Calculated properties

[transition-state theory on optB88-vdW//r2SCAN+rVV10] methylated amorphous SiO2 (a model of SiOCH), with 2.8 Si-CH3 and 1.4 OH per nm², reaction Si(OH)(OtBu)3 → C12H27O4Si* + H* (by O-H scission, opening one of the surface's Si-O bonds; Si(OH)(OtBu)3 = tris(tert-butoxy)(hydroxy)silane), 1.45 nm² cell, gas at 10 Pa (remark: r2SCAN+rVV10 missed its lab check on sticking probabilities; a lower path may exist; one patch of a glass that a learned potential made; the slab may have a lower form; with estimated vibrations): log10 of the net rate per site in s⁻¹, ignoring competing reactions (150 °C) = -5.9, log10 of the net rate per site in s⁻¹, ignoring competing reactions (250 °C) = -5.6, log10 of the net rate per site in s⁻¹, ignoring competing reactions (350 °C) = -5.3, log10 of the net rate per site in s⁻¹, ignoring competing reactions (450 °C) = -5.2
[transition-state theory on optB88-vdW//r2SCAN+rVV10] clean (0001) surface of ruthenium, reaction Ru(tmm)(CO)3 → C7H5O3Ru* + H* (by C-H scission; Ru(tmm)(CO)3 = tricarbonyl(trimethylenemethane)ruthenium) at a full inhibitor layer of trimethylamine (bound by NMe3 → C3H8N* + ½ H2; 3.2 per nm²), 1.57 nm² cell, gas at 10 Pa (remark: not checked against measurements; assumes that the H is carried off; with estimated vibrations): log10 of the net rate per site in s⁻¹, ignoring competing reactions (150 °C) = -10.1, log10 of the net rate per site in s⁻¹, ignoring competing reactions (250 °C) = -8.5, log10 of the net rate per site in s⁻¹, ignoring competing reactions (350 °C) = -7.3